DFT results

[r2SCAN with spin–orbit coupling] cubic La3Sc5O12 (Ia-3d): valence spin splitting = 0.00 meV, valence spin splitting coefficient α = 0.00 eV Å, conduction spin splitting = 0.00 meV, conduction spin splitting coefficient α = 0.00 eV Å
[r2SCAN with spin–orbit coupling] triclinic C11H11N5O7 (P-1): valence spin splitting = 0.00 meV, valence spin splitting coefficient α = 0.00 eV Å, conduction spin splitting = 0.00 meV, conduction spin splitting coefficient α = 0.00 eV Å
[r2SCAN with spin–orbit coupling] monoclinic C6H12N2O5 (C2/c): valence spin splitting = 0.00 meV, valence spin splitting coefficient α = 0.00 eV Å, conduction spin splitting = 0.00 meV, conduction spin splitting coefficient α = 0.00 eV Å
[r2SCAN with spin–orbit coupling] monoclinic Cs2Pd(CO3)2 (C2/m): valence spin splitting = 0.00 meV, valence spin splitting coefficient α = 0.00 eV Å, conduction spin splitting = 0.00 meV, conduction spin splitting coefficient α = 0.00 eV Å
[r2SCAN with spin–orbit coupling] monoclinic C15H17NO5S2 (P21): valence spin splitting = 0.00 meV, conduction spin splitting = 0.00 meV
[r2SCAN with spin–orbit coupling] Y2O2Se (I4/mmm): valence spin splitting = 0.00 meV, valence spin splitting coefficient α = 0.00 eV Å, conduction spin splitting = 0.00 meV, conduction spin splitting coefficient α = 0.00 eV Å
[r2SCAN with spin–orbit coupling] orthorhombic K2Na3TlO4 (Pnnm): valence spin splitting = 0.00 meV, valence spin splitting coefficient α = 0.00 eV Å, conduction spin splitting = 0.00 meV, conduction spin splitting coefficient α = 0.00 eV Å
[r2SCAN with spin–orbit coupling] ZnTi(SO4)3 (R3c): valence spin splitting = 5 meV, valence spin splitting coefficient α = 0.07 eV Å, conduction spin splitting = 0.00 meV
[r2SCAN with spin–orbit coupling] monoclinic BaSnS2 (Pm): valence spin splitting = 13 meV, valence spin splitting coefficient α = 0.42 eV Å, conduction spin splitting = 84 meV
[r2SCAN with spin–orbit coupling] monoclinic NaBBr3 (P21/c): valence spin splitting = 0.00 meV, valence spin splitting coefficient α = 0.00 eV Å, conduction spin splitting = 0.00 meV, conduction spin splitting coefficient α = 0.00 eV Å
[r2SCAN with spin–orbit coupling] orthorhombic Ca3BiTe (Cmce): valence spin splitting = 0.00 meV, valence spin splitting coefficient α = 0.00 eV Å, conduction spin splitting = 0.00 meV, conduction spin splitting coefficient α = 0.00 eV Å
[r2SCAN with spin–orbit coupling] orthorhombic Li3CuS2 (Ibam): valence spin splitting = 0.00 meV, valence spin splitting coefficient α = 0.00 eV Å, conduction spin splitting = 0.00 meV, conduction spin splitting coefficient α = 0.00 eV Å
[r2SCAN with spin–orbit coupling] rhombohedral RbLi2BiCl6 (R-3): valence spin splitting = 0.00 meV, valence spin splitting coefficient α = 0.00 eV Å, conduction spin splitting = 0.00 meV, conduction spin splitting coefficient α = 0.00 eV Å
[r2SCAN with spin–orbit coupling] orthorhombic Ca3SbAs (Pmmn): valence spin splitting = 0.00 meV, valence spin splitting coefficient α = 0.00 eV Å, conduction spin splitting = 0.00 meV, conduction spin splitting coefficient α = 0.00 eV Å
[r2SCAN with spin–orbit coupling] orthorhombic LaP3O9 (C2221): valence spin splitting = 0.00 meV, conduction spin splitting = 2 meV
[r2SCAN with spin–orbit coupling] orthorhombic LaAuOSe (Cmme): valence spin splitting = 0.00 meV, valence spin splitting coefficient α = 0.00 eV Å, conduction spin splitting = 0.00 meV, conduction spin splitting coefficient α = 0.00 eV Å